Computed values

WMo2VTe8 in P1, neutral Te-on-Mo antisite (site 2 of 2), 24-atom cell by rVV10 (remark: doubtful: it relaxed to a cell whose proportions differ from the given one's by over 8%) → average DOS within approximately ±0.4 eV of the Fermi level 0.349 states/eV per atom, spin polarization near the Fermi level 7.04 %, net magnetic moment of the simulation cell (spin only) 1.412 μB, largest local spin magnetic moment μ_spin 1.164 μB
RbNaCuAs in P21/m, No. 11 by HSE06 hybrid DFT → average volume per atom 29 A^3/atom
VRu3Si2 in P4/mmm by DFT (PBEsol) → elastic stiffness constant C13 196.9 GPa, elastic stiffness constant C33 427.8 GPa, elastic stiffness constant C44 111.7 GPa, ν_H 0.304, speed of sound (longitudinal, polycrystalline) 6.999 km/s, transverse sound velocity v_t of the polycrystalline aggregate 3.714 km/s
CaRhSiN in P4/nmm, (100) surface, 5.8 Å film by rVV10 (remark: doubtful: it includes the strain energy of another functional's geometry) → surface energy σ 1.5 J m-2
AgAlSnSe4 in I-4, No. 82, substitutional Cl on the Se site, sublattice concentration 1/20 by DFT (PBEsol) → net magnetic moment of the simulation cell (spin only) 0.999 μB, largest local spin magnetic moment μ_spin 0.184 μB
PtGe2 in P21/c, No. 14 by r2SCAN meta-GGA → lattice parameter along the a axis 6.250 Å, length of lattice vector b 6.167 Å, lattice constant c 6.316 Å, theoretical density 10.23 g cm⁻³, average distance from each atom to its closest neighbor 2.487 Å, angle β between the conventional lattice vectors a and c 114.8 degrees
MgAs4 in P21/c, No. 14 by HSE06 hybrid DFT → calculated E_gap 0.7 eV
Si3C in P-6m2, No. 187 by DFT (PBEsol) → average DOS within approximately ±0.4 eV of the Fermi level 0.204 states/eV per atom